DFT (r2SCAN) predicts that rhombohedral CsClO3 in R3m, no. 160 has an average Cs Bader charge of 0.91 e, an average Cl Bader charge of 2.14 e and an average O Bader charge of -1.02 e.
DFT (r2SCAN) predicts that tetragonal NbV3Mo4 in P4/mmm, no. 123 has a Nb 4d projected DOS at the Fermi level (states/eV per Nb atom) of 0.33, a V 3d projected DOS at the Fermi level (states/eV per V atom) of 0.58 and a Mo 4d projected DOS at the Fermi level (states/eV per Mo atom) of 0.44.
DFT (r2SCAN) gives ScRhSn4 in I4/mcm a DOS at the Fermi level of 0.36 per eV per atom.
r2SCAN+U+rVV10 shifted to the HSE06 gap gives trigonal CsCrGe2Br8 in P-3, no. 147 a zero-frequency electronic refractive index of 2.13, a high-frequency relative permittivity of 4.55, a n(589 nm) of 2.26, a Δn (long-wavelength limit) of 0.063, a 589 nm birefringence of 0.098 and a threshold energy for direct absorption of 1 per micrometer of 2.55 eV.
r2SCAN+U gives rhombohedral BiNi2InO6 in R3, no. 146 a bulk elastic modulus of 165 GPa.
DFT (r2SCAN) predicts that rhombohedral Sc4Pd2ZnAl in R-3m, no. 166 has a C_abs/V of a small sphere in water (400–700 nm) of 21 μm²/μm³ and a C_abs/V of a small sphere in water (700–1350 nm) of 11 μm²/μm³.
DFT (r2SCAN) predicts that Y2AcS4 in Cmcm has a width of the hyperbolic region of 0.41 eV and an average interband ε₂ between 800 and 2500 nm of 7.2.
r2SCAN shifted to the HSE06 gap predicts that monoclinic Sr2CePaO6 in P21/c, no. 14 has a zero-frequency electronic refractive index of 1.86, a high-frequency relative permittivity of 3.48, a n(589 nm) of 1.89, a Δn (long-wavelength limit) of 0.012, a 589 nm birefringence of 0.007 and an Abbe's number of 31.
r2SCAN shifted to the HSE06 gap predicts that tetragonal MgHg2F6 in P42/mnm, no. 136 has a threshold energy for direct absorption of 1 per micrometer of 4.38 eV, a computed absorption onset relative to the band gap of 0.80 eV, a threshold energy for direct absorption of 10 per micrometer of 5.32 eV, a direct optical absorption coefficient α at λ = 589 nm of 0.00 per μm and an ideal solar cell efficiency for a 0.5 μm thick absorber with direct absorption only of 0.0 %.
DFT (r2SCAN) gives orthorhombic V6W5Al in Immm, no. 71 a bulk elastic modulus of 239 GPa.
r2SCAN+rVV10 predicts that orthorhombic Ca5Sn2As6 in Pbam, no. 55 has a hole effective mass along [010] of 0.23 m_0, a hole mass along the a-axis of 0.57 m_0 and a hole effective mass along c of 0.66 m_0.
hybrid DFT (HSE06) gives monoclinic Y5O4(SeO3)2Br3 in C2/m, no. 12 a computed Eg^dir of 5.01 eV, a computed Eg^SOC of 4.88 eV and a computed lowest direct energy gap with spin–orbit effects of 4.95 eV.
DFT (r2SCAN) predicts that La2MgIr2 in C2/c has an elastic constant C11 of 122 GPa, an elastic constant C12 of 55.8 GPa, an elastic constant C13 of 65.0 GPa, an elastic constant C22 of 116 GPa, an elastic constant C23 of 75.1 GPa and an elastic constant C33 of 123 GPa.
r2SCAN+rVV10 predicts that KYSeS in R3m has a VB1–VB2 splitting of 0.00 eV.
DFT (r2SCAN) predicts that rhombohedral Zr3TaRu4 in R-3m, no. 166 has a Vzz at the Ta nucleus of -1.65 ×10²¹ V/m², a quadrupole asymmetry parameter for tantalum of 0.00, a Ta quadrupolar coupling constant CQ (absolute value) of 127 MHz and a highest Ta NQR frequency of 27.1 MHz.
r2SCAN+rVV10 gives ZrAt2Br in Cmcm an ωp of 2.23 eV, a √⟨v_F²⟩ of 5.60 ×10⁵ m/s, an interconnect figure of merit ρλ of 69.0 ×10⁻¹⁶ Ω m², a minimum plasma energy ħω_p of 0.59 eV, a largest principal value of ωp of 3.72 eV and a best-axis ρλ of 28.8 ×10⁻¹⁶ Ω m².
DFT (r2SCAN) predicts that trigonal Sc2Pt4GaAl in P-3m1, no. 164 has an unscreened Drude plasma energy of 4.73 eV, a lowest principal unscreened plasma frequency of 3.74 eV, a lowest volume plasmon energy Ep of 12.85 eV, a solar absorptance of an opaque sample of 44 %, a visible light transmittance of a 10 nm film of 32 % and a width of the hyperbolic region of 0.00 eV.
r2SCAN+U gives trirutile LiFe2F6 in P42nm, no. 102 an average Li Bader charge of 0.92 e, an average Fe Bader charge of 1.88 e and an average F Bader charge of -0.78 e.
DFT (r2SCAN) gives monoclinic ZnSe3O9 in Cc, no. 9 a Vzz at the Zn nucleus of -4.72 ×10²¹ V/m², a quadrupole asymmetry parameter for zinc of 0.65, a Zn quadrupolar coupling constant CQ (absolute value) of 13.9 MHz and a highest Zn NQR frequency of 3.90 MHz.
DFT (r2SCAN) predicts that LiMnNp2O8 in Cmmm has a shortest Mn–O bond length of 1.86 Å, a shortest Np–O bond length of 1.91 Å and a shortest Li–O bond length of 1.97 Å.
DFT (r2SCAN) gives trigonal Pd2AuSn2 in P-3m1, no. 164 a width of the hyperbolic region of 0.00 eV and an average interband ε₂ between 800 and 2500 nm of 41.
DFT (r2SCAN) gives tetragonal CrZn12 in I4/mmm, no. 139 a Vzz at the Cr nucleus of 0.35 ×10²¹ V/m², a quadrupole asymmetry parameter for chromium of 0.00, a Cr quadrupolar coupling constant CQ (absolute value) of 1.26 MHz and a highest Cr NQR frequency of 0.632 MHz.
r2SCAN+rVV10 gives monoclinic SrRhPdBi2 in P21/m, no. 11 a width of the hyperbolic region of 0.00 eV and an average interband ε₂ between 800 and 2500 nm of 28.
DFT (r2SCAN) predicts that tetragonal Fe2Ir3Zn in P4/mmm, no. 123 has an average Fe Bader charge of 0.87 e, an average Ir Bader charge of -0.77 e and an average Zn Bader charge of 0.57 e.
r2SCAN shifted to the HSE06 gap + SOC predicts that RbNa2BiCl6 in R3 has an ordinary refractive index at 589 nm of 1.87 and a refractive index for 589 nm light polarised parallel to the c-axis of 1.85.
r2SCAN+U predicts that NaFeP2O7-II has a Vzz at the Na nucleus of -1.03 ×10²¹ V/m², a quadrupole asymmetry parameter for sodium of 0.33, a Na quadrupolar coupling constant CQ (absolute value) of 2.59 MHz, a highest Na NQR frequency of 1.32 MHz, a Vzz at the Fe nucleus of -0.59 ×10²¹ V/m² and a quadrupole asymmetry parameter for iron of 0.42.
DFT (r2SCAN) predicts that Mg9Sn5 in R-3 has an average Mg Bader charge of 1.49 e and an average Sn Bader charge of -2.68 e.
hybrid DFT (HSE06) gives Ba2CaP2 in P21/c a computed Eg^dir of 2.18 eV and a computed Eg^SOC of 2.18 eV.
DFT (r2SCAN) predicts that trigonal Y2VGa6 in P-3m1, no. 164 has a net magnetic moment μ of 0.00 μB per atom.
DFT (r2SCAN) predicts that cubic Cu2TiAl in Fm-3m, no. 225 has an interband ε2 at 3 eV of 10 and an interband ε2 at 5 eV of 15.
r2SCAN+U gives triclinic TlMnF6 in P-1, no. 2 a hole mass mh at 2 degrees from [10−1] of 17 m_0 and a hole mass mh at 7 degrees from [1−11] of 35 m_0.
r2SCAN+rVV10 predicts that monoclinic Ba3Al2As4 in C2/c, no. 15 has an elastic constant C44 of 19.5 GPa, an elastic constant C55 of 15.9 GPa, an elastic constant C66 of 26.6 GPa, an elastic constant C15 of -12.3 GPa, an elastic constant C25 of -2.3 GPa and an elastic constant C35 of 11.9 GPa.